Calculated properties

gaseous AlCl, name: aluminium monochloride / G0W0@ωB97X-D3(BJ)//ωB97X-D3(BJ) (remark: not checked against measurements) / vertical ionization energy from occupied level 2 (counted from the HOMO, degenerate levels as one) 12.0 eV / vertical ionization energy from occupied level 3 (counted from the HOMO, degenerate levels as one) 14.1 eV / vertical ionization energy from occupied level 4 (counted from the HOMO, degenerate levels as one) 24.6 eV
4H-SiC (P63mc), Cl on C's site next to vanadium (V, which isn't a vacancy) on Si's site, 4H polytype, charge +2, spin 1, on the quasi-cubic site of C and the quasi-cubic site of Si, about C3v symmetry, nucleus: C with 4 Si at 1.87 to 1.89 Å, 4.02 Å from the atom with the most spin, mean of 6 alike / hybrid DFT (HSE06) / carbon-13 contact hyperfine coupling 3.10 MHz / ¹³C anisotropic hyperfine parameter b (A∥ = a + 2b) 0.52 MHz / Voronoi spin population of the atom 0.006 electrons / integrated s spin density inside the atomic PAW sphere 0.001 electrons / Np↑ − Np↓ in the atom's PAW sphere 0.003 electrons
Cl-substituted anatase TiO2(001), with 3.1 O/nm² of the initially bare surface replaced by 2 Cl per O, A = 1.28 nm² per surface cell / RPBE//r²SCAN+rVV10 (remark: a rebuilt layer, which a real surface needn't reach; the starting surface has a lower form) / change in vacuum level on surface modification, aligned to the potential in the slab interior 1.31 eV
clean NiSi(010) slab (Miller indices referred to the Pnma cell with b shortest), surface Si atom (bonded to 4 Ni and Si, and to N of the adsorbate; 0.1 Å above the adsorbate-free surface's top heavy atom; one of 3 alike) beside reacted Sn(NMe2)4 (split into C6H18N3Sn (on Ni and Si) and C2H6N (on Si)), at a coverage of 0.44/nm² / RPBE ΔSCF on r²SCAN+rVV10 geometries (remark: its lab check passed, but had no case like this; the thin slab distorts; the surface is metastable, as it has a lower form; other products may be lower) / Si 2p3/2 core-level binding energy relative to EF (calibrated against one experimental peak) 99.79 eV / XPS chemical shift of Si 2p3/2 from the substrate component 0.12 eV
NbAl3 intermetallic (I4/mmm, no. 139), N at a vacancy trap on the Al sublattice, minimum-energy V_Al site, N neighbors: 3 Al + 2 Nb, incl. E_f(V_Al), μ_N from NH3 consumed and H2 formed, μ_Al from elemental Al / DFT (r2SCAN) (remark: not checked against measurements) / solution energy without ZPE correction 2.77 eV / zero-point-corrected energy of solution ΔE_sol 2.35 eV
tetragonal SrTiO3 (I4/mcm), Mo on Ti's site, net spin 2 μB at charge 0 and 3 μB at charge -1 / r²SCAN + one-dimensional multiphonon theory with HSE06 coupling (remark: the carrier changes its orbital on the way; depends on the cell's size; may include a distortion of the host itself; from an extrapolated curve; other routes probably dominate; such values missed their lab check badly, and real capture can be far faster) / hole capture cross-section σp at 300 K via direct multiphonon emission, defect charge q = -1 before capture 2.1e-22 cm²
hexagonal La2O3 (P-3m1, no. 164), O_i–Hf_La, charge +1, at a 6-fold site of O, C1 symmetry, local vibrational mode: the only one found about its light atoms, mainly a stretch of O-O / DFT (r2SCAN) (remark: its lab check passed, but had no case like this) / mode frequency (harmonic) 914 1/cm / harmonic LVM frequency with the defect's ¹⁶O replaced by ¹⁸O 887 1/cm / ω_harm (¹⁶O → ¹⁸O at an O 1.46 Å from the defect O) 889 1/cm
amorphous In-Ga-Zn-O (In:Ga:Zn = 5:1:3), Zn atom (bonded to 5 O at 1.98 to 2.10 Å), no defects, quench #6 / HSE06 on r²SCAN geometries (remark: such values missed their lab check; a learned potential made the glass; the sign means little, as η is near 1) / C_Q (e²qQ/h) of ⁶⁷Zn -12.3 MHz